Computed values

DFT (PBEsol) run on NiPd4In (space group Cmmm, No. 65), at 1.5 GPa finished: electronic DOS in a window of about ±0.2 eV centered on the Fermi energy = 0.938 states/eV per atom, spin polarisation in the vicinity of the Fermi level = -36.88 %, maximum atom-resolved spin moment = 0.423 Bohr magnetons
MS0 run on MgPt2Al (space group P4/mmm, No. 123), +1% uniaxial strain along [001] finished: electronic DOS in a window of about ±0.2 eV centered on the Fermi energy = 0.232 states/eV per atom, average electron speed at the Fermi level = 8.963 10⁵ m/s, energy relative to the unstrained structure = 0.768 meV/atom, longitudinal stress in uniaxial tension (+) or compression (−) = 1.522 GPa
vdW-DF-cx run on Pt4Cd3Al (space group I4/mmm) finished: electronic DOS in a window of about ±0.2 eV centered on the Fermi energy = 0.223 states/eV per atom
r2SCAN+rVV10 run on Y3Se4 (space group R-3m, No. 166) finished: electronic DOS in a window of about ±0.2 eV centered on the Fermi energy = 0.254 states/eV per atom, arithmetic mean of the Voigt and Reuss shear moduli = 20.17 GPa, Young's modulus (Voigt–Reuss–Hill average) = 51.42 GPa, elastic constant C11 = 95.26 GPa, elastic constant C12 = 26.13 GPa, elastic constant C13 = 18.39 GPa
r2SCAN+SOC run on Sc2CoAl4Ge2 (space group I4/mmm, No. 139) finished: electronic DOS in a window of about ±0.2 eV centered on the Fermi energy = 0.237 states/eV per atom
DFT (PBEsol) run on Co2Al3 (space group P63/mmc), at 6 GPa finished: electronic DOS in a window of about ±0.2 eV centered on the Fermi energy = 0.767 states/eV per atom
OFR2 run on MnFe7 (space group I4/mmm, No. 139) finished: electronic DOS in a window of about ±0.2 eV centered on the Fermi energy = 0.708 states/eV per atom, spin polarisation in the vicinity of the Fermi level = 36.71 %, maximum atom-resolved spin moment = 2.347 Bohr magnetons
rMS-RPBEl run on CoNiGe2Si2 (space group R3m, No. 160), at 5 GPa finished: electronic DOS in a window of about ±0.2 eV centered on the Fermi energy = 0.188 states/eV per atom
DFT (r2SCAN) run on Ta4Mo3Ir (space group Pmmm, No. 47), +2.4% biaxial strain in the (001) plane, other dimensions held finished: electronic DOS in a window of about ±0.2 eV centered on the Fermi energy = 0.570 states/eV per atom, energy relative to the unstrained structure = 31.67 meV/atom, half-trace of the in-plane stress tensor (compression negative) = 12.05 GPa
DFT (LDA) run on Mn3Fe2Ni (space group P3m1, No. 156) finished: electronic DOS in a window of about ±0.2 eV centered on the Fermi energy = 2.000 states/eV per atom, spin polarisation in the vicinity of the Fermi level = 2.41 %, maximum atom-resolved spin moment = 2.586 Bohr magnetons
MS-PBEl run on HfIrSi5 (space group P4/mmm, No. 123), on the lattice of HfIrGa5 finished: electronic DOS in a window of about ±0.2 eV centered on the Fermi energy = 0.637 states/eV per atom
r2SCAN+D3(BJ) run on 2H-NbS2 (space group P63/mmc, No. 194) finished: electronic DOS in a window of about ±0.2 eV centered on the Fermi energy = 0.883 states/eV per atom
DFT (PBEsol) run on Mg2Al (space group P21/m, No. 11) finished: electronic DOS in a window of about ±0.2 eV centered on the Fermi energy = 0.435 states/eV per atom, relative energy vs. the C2/c polymorph = 8.33 meV/atom
LAK run on RhCo2Ru2Al5 (space group P4/mmm, No. 123) (remark: doubtful) finished: electronic DOS in a window of about ±0.2 eV centered on the Fermi energy = 0.356 states/eV per atom
DFT (PBEsol) run on Ta3Sn (space group Pm-3n, No. 223), +1% uniaxial strain along [111] finished: electronic DOS in a window of about ±0.2 eV centered on the Fermi energy = 1.146 states/eV per atom, energy relative to the unstrained structure = 0.608 meV/atom, longitudinal stress in uniaxial tension (+) or compression (−) = 0.843 GPa
WC run on RuH3 (space group Pm-3m, No. 221) finished: electronic DOS in a window of about ±0.2 eV centered on the Fermi energy = 0.345 states/eV per atom, average electron speed at the Fermi level = 5.841 10⁵ m/s, arithmetic mean of the Voigt and Reuss shear moduli = 110.8 GPa, Young's modulus (Voigt–Reuss–Hill average) = 288.4 GPa, elastic constant C11 = 514.2 GPa, elastic constant C12 = 106.8 GPa
MS2 run on NiCo3 (space group P4/nmm) finished: electronic DOS in a window of about ±0.2 eV centered on the Fermi energy = 0.756 states/eV per atom, spin polarisation in the vicinity of the Fermi level = -61.70 %, maximum atom-resolved spin moment = 1.823 Bohr magnetons
SCAN run on MgHf5 (space group P-62m, No. 189), on the lattice of MgAg5 finished: electronic DOS in a window of about ±0.2 eV centered on the Fermi energy = 0.733 states/eV per atom
r2SCAN+rVV10 run on NbCr2InB4 (space group Pmmm), on the lattice of VCr2InB4 finished: electronic DOS in a window of about ±0.2 eV centered on the Fermi energy = 0.425 states/eV per atom
SG4 run on BaSrRhGe (space group R3m, No. 160), -1% biaxial strain in the (0001) plane finished: electronic DOS in a window of about ±0.2 eV centered on the Fermi energy = 1.061 states/eV per atom, energy relative to the unstrained structure = 2.142 meV/atom, half-trace of the in-plane stress tensor (compression negative) = -0.932 GPa
WC run on TiNbAl6 (space group C2/m, No. 12) finished: electronic DOS in a window of about ±0.2 eV centered on the Fermi energy = 0.337 states/eV per atom
HSEsol run on Al3W3Mo2 (space group Cmm2, No. 35) finished: electronic DOS in a window of about ±0.2 eV centered on the Fermi energy = 0.338 states/eV per atom
DFT (r2SCAN) run on Cu3InSnBi (space group R3) (remark: doubtful) finished: electronic DOS in a window of about ±0.2 eV centered on the Fermi energy = 0.431 states/eV per atom
optB86b-vdW run on NpPd5Al2 (space group I4/mmm, No. 139) (remark: not the ground state) finished: electronic DOS in a window of about ±0.2 eV centered on the Fermi energy = 0.894 states/eV per atom, spin polarisation in the vicinity of the Fermi level = 74.49 %, maximum atom-resolved spin moment = 3.464 Bohr magnetons